DFT results

Ti4CP2N (P-3m1, no. 164), Sb_P, substituted fraction x = 1/8 by DFT (LDA) -> electronic DOS in a window of about ±0.4 eV centered on the Fermi energy 0.458 states/eV per atom
Na3AuO2(100) slab (P42/mnm, no. 136), film thickness 4.8 Å by r²SCAN+D3(BJ)-ATM -> E_vac − E_CBM 1.52 eV
Na3Tl2Br5(100) slab (C2/m, no. 12), film thickness 12.6 Å by DFT-r2SCAN -> calculated E_g (direct) 3.657 eV
YPt3P (I4mm, no. 107) by MS1 (remark: doubtful: it includes the strain energy of another functional's geometry) -> ΔE_f -1.04 eV per atom
MgCd2SSe2 (Imm2, no. 44) by GW (G0W0@PBEsol) -> calculated E_g (direct) 2.134 eV
Na2HgF4 (C2/m, no. 12) by DFT-PBEsol -> atomic volume 15.0 Å³ per atom
Sc2WBiO8 (Cmmm), (010) surface, 3.4 Å film by WC (remark: doubtful: it includes the strain energy of another functional's geometry) -> γ_surf 0.97 J/m²
CoAl5(10-10) slab (P-3m1, no. 164), film thickness 4.9 Å by DFT-HSE06 -> electronic DOS in a window of about ±0.2 eV centered on the Fermi energy 0.333 states/eV per atom, maximum spin magnetic moment on a single atom 1.644 μB
ZrNbN2 (P63mc, no. 186), neutral H_i, 32-atom supercell, referenced to the pure elements by DFT-HSE06 (remark: doubtful: it includes the strain energy of another functional's geometry) -> E_f 1.04 eV
Hf4Rh3Zn (I4/mmm, no. 139) by SevenNet-l3i5 (machine-learned potential) -> ΔE_f -0.72 eV per atom
Cs2NbClI5 (I4mm, no. 107), Te_Cl, substituted fraction x = 1/4 by DFT-r2SCAN -> electronic DOS in a window of about ±0.4 eV centered on the Fermi energy 0.675 states/eV per atom
Mn4CuS8(001) slab (F-43m, no. 216), film thickness 9.2 Å by DFT-HSE06 (remark: not the ground state) -> electronic DOS in a window of about ±0.2 eV centered on the Fermi energy 0.155 states/eV per atom, spin polarisation near the Fermi level 100 %, maximum spin magnetic moment on a single atom 3.789 μB